crystal  space group  method  bulk modulus [GPa]
Ti2CoNi5  Cmcm  r2SCAN meta-GGA  207
hexagonal Ir2Ge3  P63/mmc, #194  r2SCAN meta-GGA  176
cubic Ca4Sb3  I-43d, #220  r2SCAN+rVV10  43
hexagonal Ga2ZnMg3Tm3  P-62m, #189  r2SCAN meta-GGA  66
tetragonal Zr2BN  I41/amd, #141  r2SCAN meta-GGA  209
V2WO8  Cm  r2SCAN meta-GGA  95
orthorhombic Ti3H2  Immm, #71  r2SCAN meta-GGA  126
monoclinic ZnGeO3  C2/c, #15  r2SCAN meta-GGA  103